orthorhombic Sb2Se3 by r²SCAN+rVV10 → net magnetic moment μ 0.00 μB per atom